Calculated properties

Task: estimate the DFT-HSE06 result for BaPdZn2Si (I4mm).
Answer: calculated band gap 0.00 eV

Task: estimate the DFT-HSE06 result for CaPtO3 (Cmcm).
Answer: calculated band gap 3.17 eV

Q: What does DFT-HSE06 give for CdAlAsSe (R3m, no. 160) ((0001) plane strained biaxially by -3%, remaining dimensions unchanged)?
A: The calculated band gap is 2.13 eV.

Q: What does rev-vdW-DF2 give for InAlAsSb (R3m)?
A: The calculated band gap is 0.00 eV.

Task: estimate the DFT-PBEsol result for MgCdHgTe$_{3}$ (Cm, no. 8).
Answer: calculated band gap 0.67 eV

Task: estimate the DFT-HSE06 result for TaAuZn$_{4}$ (P6/mmm, no. 191).
Answer: calculated band gap 0.00 eV

Q: What does HSEsol give for PbSiTe$_{3}$ (P$\bar{3}$1m, no. 162)?
A: The calculated band gap is 0.00 eV.

Q: What does DFT-r2SCAN give for MgCuP (P4/nmm)?
A: The calculated band gap is 0.42 eV.

Q: What does DFT-r2SCAN give for ordered NbSe$_{0.75}$S$_{0.25}$ (P$\bar{6}$m2, no. 187) (pressurized to 5 GPa)?
A: The calculated band gap is 0.00 eV.

Task: estimate the r2SCAN+D3(BJ) result for NbPtMo$_{2}$S$_{8}$ (P$\bar{6}$m2, no. 187).
Answer: calculated band gap 0.00 eV

Task: estimate the DFT (LDA) result for pyrite-type GeN$_{2}$ (Pa$\bar{3}$, no. 205) (pressurized to 15 GPa).
Answer: calculated band gap 2.98 eV

Task: estimate the DFT-HSE06 result for CuAu$_{2}$AsS$_{4}$ (I$\bar{4}$2m, no. 121) (remark: doubtful).
Answer: calculated band gap 0.25 eV

Task: estimate the DFT-HSE06 result for Na$_{2}$HgSnS$_{3}$Te (Cm, no. 8) (at the lattice parameters of Ag$_{2}$HgSnS$_{3}$Te).
Answer: calculated band gap 1.76 eV

Q: What does DFT-HSE06 give for BaCdB$_{2}$O$_{5}$ (C2, no. 5)?
A: The calculated band gap is 4.54 eV.

Q: What does HSE06+D3(BJ) give for InHSe (P$\bar{1}$, no. 2)?
A: The calculated band gap is 2.26 eV.

Task: estimate the rev-vdW-DF2 result for Hf$_{3}$S$_{4}$Se$_{2}$ (P31m, no. 157).
Answer: calculated band gap 0.85 eV

Task: estimate the DFT-r2SCAN result for HfNbSi$_{2}$C$_{4}$ (P3m1, no. 156) (ε$_{biax}$ = -1.5% in the (0001) plane).
Answer: calculated band gap 0.00 eV

Q: What does r2SCAN0 give for Ca$_{3}$NbVO$_{8}$ (Cm, no. 8)?
A: The calculated band gap is 6.43 eV.

Task: estimate the DFT-HSE06 result for MgLa$_{2}$Y (P4mm, no. 99) ((001) plane strained biaxially by +1.6%, remaining dimensions unchanged).
Answer: calculated band gap 0.00 eV

Q: What does DD-PBE0 give for MgCdSSe (P3m1) (-1.5% biaxial strain in the (0001) plane, other dimensions held)?
A: The calculated band gap is 2.61 eV.

Q: What does DFT-PBEsol give for ordered Mg$_{0.4}$Cd$_{0.6}$S$_{0.6}$Te$_{0.4}$ (R3m, no. 160) (+1.6% axial strain along [11$\bar{2}$0] at fixed cross-section) (remark: doubtful: the gap is so narrow that the bands may be crossed or inverted)?
A: The calculated band gap is 0.12 eV.

Q: What does DFT-HSE06 give for Sc3Pd2Au (P4/mmm)?
A: The calculated band gap is 0.00 eV.

Q: What does DFT-HSE06 give for ordered In$_{0.5}$Al$_{0.5}$P$_{0.5}$Sb$_{0.5}$ (Pmm2, no. 25) (at the lattice parameters of InGaPSb)?
A: The calculated band gap is 0.92 eV.

Task: estimate the HSE03+SOC result for FrLuO2 (P63/mmc).
Answer: calculated band gap 3.53 eV